Simulation summary

HSE06+rVV10 on r2SCAN+rVV10 geometries predicts that single In atom on freestanding pristine monolayer 1H-MoTe2 (remark: the same calculation in r2SCAN+rVV10 missed its lab check) has a −ΔE_ads at the most stable site, relative to the free atom of 1.45 eV and an energy of the transition state for crossing the sheet, with the free atom as zero of 1.13 eV.

r2SCAN-D4//ωB97X-D3(BJ) gives the gas-phase DI process e⁻ + SnCl3(NH2) → 2e⁻ + SnCl3⁺ + NH2 (remark: not checked against measurements) a thermodynamic threshold energy at 0 K of 11.55 eV.

DLPNO-CCSD(T)/CBS//B3LYP-D4 plus ωB97M-V/SMD solvation predicts that Si–N bond cleavage by aqueous OH⁻ in the silicon nitride cluster model Si(OH)3-NH2 (4 additional explicit H₂O, etchant at 1 mol L⁻¹, associative reaction path) (remark: this method missed its lab check; ωB97M-V's Si-N barriers are far below those from measured etch rates) has a ΔG‡ at 25 °C (maximum rise in G from the reactants or any prior minimum) of 49.4 kJ/mol and a log10 of the Eyring rate constant per bond (s⁻¹) at 25 °C and 1 M etchant of 4.1.

HSE06 band edges on the r2SCAN+rVV10 line-up predicts that a w-AlN(0001) capacitor (Pt(111) electrodes, shorted, V = 0) (6 cation layers, fcc platinum pseudomorphic to the film, single ferroelectric domain, abrupt junctions) (remark: this method missed its lab check; the film is so thin that its interfaces distort its middle; an electrode reconstructed) has an n-type SBH (polarization away from the interface) of 3.59 eV, an n-type SBH (polarization into the interface) of 3.61 eV, a hole Schottky barrier height with polarization pointing away from the interface of 2.08 eV and a Φ_p (P pointing toward the interface) of 2.06 eV.

CCSD(T)//ωB97X-D3(BJ) gives the gas-phase dissociation Me2SO2 → CH3SO2 + CH3 (parent molecule: dimethyl sulfone) (remark: not checked against measurements) a bond dissociation energy D_0 of 3.03 eV.

HSE gives an O vacancy near the interface of amorphous HfO2 on amorphous InGaZnO4 (1.1 Å into the amorphous HfO2 from interface 1) (remark: one site in one model; one charge is only metastable; this method missed its lab check) an ε(+1/0) − E_VBM, a-InGaZnO4 of 4.02 eV.

harmonic transition-state theory on r2SCAN+rVV10//rev-vdW-DF2 gives the reaction CH3Cl* → CH3* + Cl* on Co/Si-terminated CoSi2(110) (remark: the same calculation in rev-vdW-DF2 missed its lab check on barriers) a log10 k_f(200 °C) in s⁻¹ of 3.1, a log10 k_f(300 °C) in s⁻¹ of 4.9, a log10 k_f(400 °C) in s⁻¹ of 6.1, a log10 of the reverse rate constant in s⁻¹ at 300 °C, per site at unit coverages of -7.2 and a log10 of the reactive uptake coefficient per gas-surface collision at T = 300 °C of -5.3.

DFT-LDA predicts that magnesium- and tantalum-codoped wurtzite AlN, with 25% and 12.5% of cation sites occupied, respectively (stress-free, single Al30Mg12Ta6N48 special quasirandom structure, collective polarization reversal through the hexagonal-BN-like intermediate) (remark: not checked against measurements) has an activation barrier for ferroelectric switching of 45.1 meV per formula unit, an energy of the switched state relative to the initial state, with the dopant sites unchanged of -0.6 meV per formula unit and a spontaneous polarisation along c, taken as half the switched charge of 122.1 μC/cm2.

one-shot HSE06 on r2SCAN+rVV10 orbitals and geometries gives a free-standing (110) film of 8 cation layers cut from anatase (I41/amd) TiO2 (bare) (remark: not checked against measurements; one-shot gaps come out too wide in this compound; the k-mesh can miss a band edge) an electron affinity averaged over both surfaces of 3.52 eV and a theoretical band gap (counting any surface states) of 4.48 eV.

HSE06 on r2SCAN geometries gives an In atom (bonded to 5 O at 2.09 to 2.25 Å) in a-InGaZnO (In:Ga:Zn = 4:2:3) (quenched, defect-free, sample ID 6) (remark: such values missed their lab check, which had only other elements; a learned potential made the glass) a ¹¹⁵In quadrupolar coupling constant C_Q of -175 MHz.

HSE06 on r2SCAN geometries (VASP) predicts that one S atom replacing Si at a (6,2) stacking fault (double Shockley type) on the (0001) plane of SiC (space group P6_3mc) (4H stacking, Zhdanov indices ordered towards the Si face, total charge 0 e) (remark: not checked against measurements; a lower structure may be missing) has an E_seg (site nearest the SF plane vs. bulk k site, negative = bound) of -0.082 eV and a ΔE_seg (most stable site near the fault vs. bulk cubic site, < 0 if bound) of -0.101 eV.

ωB97M-V/SMD//B3LYP-D4 predicts that the intermediate that forms as HF cleaves the Si–N bond of an aqueous Si(CH3)(OH)2-NHSiH3 cluster representing SiCN (3 further explicit waters, etchant at 1 mol/L, associative path; at this point: adduct) has a Si-N Wiberg bond order (bond to the leaving group) of 0.34, an intrinsic atomic orbital (IAO) charge on the Si center of 1.81 e, a net atomic charge of the leaving N from IAO population analysis of -0.94 e and a Si–F Wiberg index for the newly created bond of 0.51.

r²SCAN gives a Zn atom (bonded to 4 O; 4.00 Å from the defect) at interstitial H (charge +1; as a hydroxyl; nearest metals Zn at 2.4 Å, Zn at 2.5 Å, Zn at 2.5 Å, Zn at 2.6 Å and Ga at 2.8 Å) in amorphous In-Ga-Zn oxide (In:Ga:Zn = 1:3:6) (remark: such values missed their lab check; a learned potential made the glass) a ⁶⁷Zn NMR quadrupolar coupling parameter C_Q of 36.8 MHz and a η_Q of 0.42.

scalar-relativistic r2SCAN gives the Na + Ti system (two neutral atoms in free space) (for the lowest state found, signed by the polarity of the titanium end) a dipole moment at a separation of 1.5 Å of -0.45 D, a dipole moment at a separation of 1.6 Å of -0.57 D, a dipole moment at a separation of 1.8 Å of -0.88 D, a dipole moment at a separation of 2 Å of -1.13 D, a dipole moment at a separation of 2.2 Å of -1.26 D and a dipole moment at a separation of 2.4 Å of -1.24 D.

ωB97M-V/SMD//B3LYP-D4 gives the aqueous oxidation of the Si-Si bond of Si(OH)3-SiH3 (a cluster model of silicon) by H2O2 with H3O⁺ (3 additional explicit water molecules, 1 M preassociated etchant, stepwise oxidation) (remark: this method missed its lab check) a ΔG‡ component at 25 °C from the electronic energy in vacuum of -22.8 kJ/mol, a continuum solvation contribution to the Gibbs energy of activation at 25 °C of 60.4 kJ/mol, a ΔZPE term of the free-energy barrier ΔG‡ at 25 °C of 0.9 kJ/mol, a ΔH_therm contribution to ΔG‡(25 °C) of -2.9 kJ/mol and a −TΔS‡ at 25 °C of 57.5 kJ/mol.

HSE06 on r2SCAN geometries gives [001](110) slip in GeO2 (space group P4_2/mnm) (interplanar spacing 0.70 Å at the slip plane) (remark: not checked against measurements) an unstable SFE with both in-plane and out-of-plane relaxation of 1913 mJ/m².